2H-AlN, defect pair of H in an interstitial position and Ca incorporated on the Al sublattice (H_i–Ca_Al), total magnetic moment 1 μB for q = +1 and 0 μB for q = 0 by HSE06 (remark: the carrier changes its orbital on the way; from an extrapolated curve; such barriers missed their lab check, and real ones can be far lower) => height of the crossing point above the initial-state minimum in the configuration coordinate diagram, hole capture at q = 0 0.02 eV
Zn4SeS3 (space group P-43m), C on Zn's site, an ordered alloy by DD-RSH-CAM => highest thermodynamically stable charge state 2 e, lowest stable defect charge state -2 e